SrFePtP₂ in I4̄m2, No. 119; DFT (PBEsol); lowest optical phonon at the zone centre (negative if imaginary): 93.46 cm⁻¹
Lu₂S₂Se in Immm, No. 71; rev-vdW-DF2 (remark: doubtful: the pseudopotential, basis or grid may have caused an error); lowest optical phonon at the zone centre (negative if imaginary): -46.29 cm⁻¹
Ag2CdSnBr6 in R3; PET-MAD-S 1.6 (machine-learned potential); lowest optical phonon at the zone centre (negative if imaginary): 31.11 cm⁻¹
RhNi₃ in I4/mmm, No. 139, at the lattice parameters of CoNi₃; hybrid DFT (HSE06) (remark: doubtful: the run may have ended in a false, metastable or unconverged electronic or spin state); lowest optical phonon at the zone centre (negative if imaginary): 109.8 cm⁻¹